When a Li–Au defect pair (Li_i–Au_Si) in Si (charge -1, spin 1/2, about C1 symmetry, nucleus: Si with 4 Si at 2.36 to 2.37 Å, 3.86 Å from the atom with the most spin) is calculated with HSE06 hybrid DFT (remark: the isotropic part lacks core polarization), the isotropic ²⁹Si hyperfine coupling a is -24.8 MHz and the axial ²⁹Si hyperfine coupling b (A∥ = a + 2b) is -3.96 MHz.